compound, symmetry, method, bulk modulus B [GPa]
AgBiCaSr, F-43m, DFT (PBEsol), 38
ordered Mg0.25Cd0.25Zn0.5Te, Amm2, DFT (PBEsol), 44
YScAl2O6, R-3, DFT (PBEsol), 163
La4O, Pm-3m, BEEF-vdW, 46
AlCuGaHf, Pmmm, N12, 108
ordered Cs2CdSe0.5S1.5, Cm, MACE-MPA-0 (machine-learned potential), 19
BaIn2P2, P63/mmc, PET-OMat-S (machine-learned potential), 46
Co2NbSb2V, P-4m2, MACE-MPA-0 (machine-learned potential), 151
HgP2Rb4, R-3m, GAM, 14
ordered Hf0.25Ti0.75RhAs, P-43m, DFT (PBEsol), 171
AlGa3As2Sb2, C2, MACE-MPA-0 (machine-learned potential), 53
HgS2SeZn2, Imm2, Stillinger-Weber (force field), 73
Al5Co4Pt, P4/mmm, DFT (PBEsol), 196
GaIn3N3Sb, Pm, PET-MAD-S 1.6 (machine-learned potential), 67
ordered In0.25Ga0.75P0.75Sb0.25, P3m1, DFT-LDA, 71
TaTiW6, P4/mmm, DFT (PBEsol), 280
Al3CoSc3Si2, P-62m, DFT (PBEsol), 115
AgCa8Pd3, P422, DFT (PBEsol), 38
TiNbCo10, C2/m, SevenNet-0 (machine-learned potential), 179
GaI3Na2, Immm, DFT (PBEsol), 18
Al7AsP4Sb2, P1, SevenNet-l3i5 (machine-learned potential), 64
BaPt2In, R-3m, HSE06 hybrid DFT, 62
BiK2Na, P6_3/mmc, DFT (PBEsol), 14
ordered AlTeBr0.5I0.5, Cm, optPBE-vdW, 12